Calculated properties

Formula & Symmetry & Case & Functional & Remark & Result \\
\hline
Sn2GeSi2 & Imm2 & +2.4% uniaxial strain along [100] & LAK & doubtful: the gap is so narrow that the bands may be crossed or inverted & calculated smallest direct gap 0.100 eV \\
Sn2HfRuO6 & P4/mmm & at 4 GPa & DFT (PBEsol) & - & change in volume -2.008 % \\